| crystal | space group | case | method | volume [Å³/atom] |
|---|---|---|---|---|
| ordered Zr0.5Ti0.5I4 | C2 | (100) biaxial strain, ε = -0.5% | PBE+D3(BJ) | 37.3 |